First-principles data

We ran PET-OMat-S (machine-learned potential) on RuTa5 (#65) (+3% uniaxial strain along [100]) and found that its average volume per atom is 17.6 Å³/atom.
When Zn3HgSTe3 (#160) is calculated with r²SCAN, the average volume per atom is 27.8 Å³/atom.
We ran r²SCAN on GaPt5 (#189) and found that its average volume per atom is 15.2 Å³/atom.
When CuRh2Mo (#139) is calculated with optB88-vdW, the average volume per atom is 14.1 Å³/atom.